Simulation summary

[GGA-PBEsol] YCu4Zn2 intermetallic in I4/mmm: density ρ = 7.94 g/cc, formation energy with respect to competing phases = 14 meV atom⁻¹, DOS(EF) = 0.46 per eV per atom
[r2SCAN+rVV10] magnesium molybdenum oxide (Mg3MoO6) in R3: density ρ = 4.24 g/cc, formation energy with respect to competing phases = 43 meV atom⁻¹, atomisation energy per atom = 5.54 eV atom⁻¹
[r²SCAN] yttrium gallium silicide (Y3GaSi3) in Imm2: density ρ = 4.75 g/cc, formation energy with respect to competing phases = 13 meV atom⁻¹, atomisation energy per atom = 4.99 eV atom⁻¹, DOS(EF) = 0.36 per eV per atom
[r2SCAN+rVV10] BaHf(BO3)2 in R-3c: density ρ = 5.61 g/cc, formation energy with respect to competing phases = -15 meV atom⁻¹, atomisation energy per atom = 7.11 eV atom⁻¹
[r²SCAN] Zr12Nb4C16N in R3m, NSP calculation: density ρ = 6.78 g/cc, atomisation energy per atom = 7.45 eV atom⁻¹, DOS(EF) = 0.203 per eV per atom
[r²SCAN] calcium rhodium silicide (CaRhSi3) in I4mm: density ρ = 4.41 g/cc, formation energy with respect to competing phases = 12 meV atom⁻¹, atomisation energy per atom = 4.95 eV atom⁻¹, DOS(EF) = 0.37 per eV per atom
[r²SCAN] Ca3Bi2Ge3O12 in Ia-3d: density ρ = 5.76 g/cc, formation energy with respect to competing phases = 35 meV atom⁻¹, atomisation energy per atom = 5.02 eV atom⁻¹
[r²SCAN] L12 YPt3 in Pm-3m: density ρ = 16.28 g/cc, formation energy with respect to competing phases = -59 meV atom⁻¹, atomisation energy per atom = 6.33 eV atom⁻¹, DOS(EF) = 0.72 per eV per atom
[r²SCAN] barium palladium germanide (BaPd2Ge) in Pnma: density ρ = 8.10 g/cc, formation energy with respect to competing phases = 74 meV atom⁻¹, atomisation energy per atom = 4.19 eV atom⁻¹, DOS(EF) = 0.45 per eV per atom
[r²SCAN] Ba7Sr8Ge(O2)16 in P1: density ρ = 4.97 g/cc, formation energy with respect to competing phases = 142 meV atom⁻¹, atomisation energy per atom = 4.53 eV atom⁻¹
[r²SCAN] Ho3Cu2Ga3 intermetallic in Cmcm: density ρ = 8.82 g/cc, formation energy with respect to competing phases = 16 meV atom⁻¹, DOS(EF) = 0.52 per eV per atom
[r2SCAN+rVV10] Al11O15N in P1: density ρ = 3.71 g/cc, formation energy with respect to competing phases = 60 meV atom⁻¹, atomisation energy per atom = 6.47 eV atom⁻¹